Calculated properties

| Crystal | Symmetry | Method | Result |
|---|---|---|---|
| AuCs$_{2}$F$_{6}$ | C2/m | r2SCAN | effective hole mass 12° away from the [101] direction 50 m0 |
| AtGdO | P4/nmm | r²SCAN+rVV10 | m$_{h}$ (∥ ab) 0.42 m0; c-axis hole mass m$_{h}$,c 3.4 m0 |
| FeLi$_{3}$Ni$_{4}$O$_{8}$ | P-1 | r²SCAN+U | effective hole mass 13° away from the [110] direction 1.0 m0; effective hole mass 2° away from the [011] direction 2.2 m0; effective hole mass 13° away from the [101] direction 2.6 m0 |
| SbSiTe3 | R-3, #148 | r²SCAN+rVV10 | m$_{h}$ (∥ ab) 0.76 m0; c-axis hole mass m$_{h}$,c 0.40 m0 |
| C$_{13}$H$_{18}$N$_{2}$O | P2$_{1}$ | r²SCAN+rVV10 | hole effective mass at 6° from the c* axis 28 m0; hole effective mass along [010] 40 m0 |
| Ag$_{8}$S$_{6}$Ti | Pmn2$_{1}$ | r2SCAN | hole effective mass along [010] 1.8 m0; c-axis hole mass m$_{h}$,c 2.4 m0; a-axis hole effective mass 3.3 m0 |
| BeCuF$_{5}$ | C2/c | r2SCAN | effective hole mass 4° away from the [10−1] direction 4.2 m0; effective hole mass 3° away from the [101] direction 8.9 m0; hole effective mass along [010] 22 m0 |
| SrTe$_{4}$Y$_{2}$ | Pnma | r²SCAN+rVV10 | a-axis hole effective mass 0.27 m0; c-axis hole mass m$_{h}$,c 0.88 m0; hole effective mass along [010] 1.6 m0 |
| strontium tellurite | R-3 | r²SCAN+rVV10 | m$_{h}$ (∥ ab) 2.2 m0; c-axis hole mass m$_{h}$,c 0.82 m0 |
| F$_{4}$SrZn | P2$_{1}$/c | r2SCAN | c-axis hole mass m$_{h}$,c 0.98 m0; hole effective mass along [010] 18 m0 |
| Ra2Cu2PuS5 | C2/m | r²SCAN+rVV10 | hole effective mass along [010] 0.83 m0; a-axis hole effective mass 1.8 m0; effective mass of holes along c* 3.1 m0 |
| ordered Rb$_{3}$AuBr$_{0.5}$Cl$_{1.5}$ | C2/m | r²SCAN+rVV10 | hole effective mass along [010] 1.4 m0; effective hole mass 18° away from the [101] direction 49 m0 |
| F$_{12}$K$_{2}$OZr$_{3}$ | R-3m | r2SCAN | m$_{h}$ (∥ ab) 31 m0 |
| Cl$_{8}$O$_{2}$Se$_{4}$Te$_{3}$W$_{2}$ | Cc | r²SCAN+U+rVV10 | hole effective mass at 4° from the c* axis 1.4 m0; hole effective mass along [010] 8.5 m0; hole effective mass at 4° from the a axis 9.4 m0 |
| I$_{8}$Na$_{6}$Ti | R-3m | r²SCAN+U+rVV10 | m$_{h}$ (∥ ab) 10 m0; c-axis hole mass m$_{h}$,c 38 m0 |
| O$_{3}$OsRb | P6$_{3}$/mmc | r2SCAN | m$_{h}$ (∥ ab) 12 m0; c-axis hole mass m$_{h}$,c 0.53 m0 |
| La2CoPtO6 | P21/c | r²SCAN+U | hole effective mass at 15° from the c* axis 1.4 m0; hole effective mass along [010] 3.1 m0; hole effective mass at 15° from the a axis 3.4 m0 |
| BBaCuO$_{5}$Sm | P4bm | r2SCAN | m$_{h}$ (∥ ab) 0.39 m0 |
| CaZrSiO5 | C2/c | r2SCAN | c-axis hole mass m$_{h}$,c 0.55 m0; effective mass of holes normal to the (100) plane 35 m0 |
| Cl$_{6}$FrMo | C2/c | r²SCAN+U+rVV10 | c-axis hole mass m$_{h}$,c 1.7 m0; effective mass of holes normal to the (100) plane 3.6 m0; hole effective mass along [010] 6.9 m0 |
| C$_{12}$H$_{15}$Br$_{3}$ | P-1 | r²SCAN+rVV10 | hole effective mass at 8° from the a axis 1.1 m0; effective hole mass 22° away from the [011] direction 3.4 m0; effective hole mass 4° away from the [01−1] direction 31 m0 |
| RhPrBa3O6 | R-3c, #167 | r2SCAN | m$_{h}$ (∥ ab) 6.7 m0; c-axis hole mass m$_{h}$,c 4.2 m0 |
| tavorite FLiMnO$_{4}$P | - | r²SCAN+U | effective hole mass 18° away from the [111] direction 3.6 m0; hole effective mass at 3° from the b axis 14 m0 |
| F$_{12}$PuRb$_{2}$Zn$_{3}$ | R-3m | r2SCAN | m$_{h}$ (∥ ab) 1.1 m0 |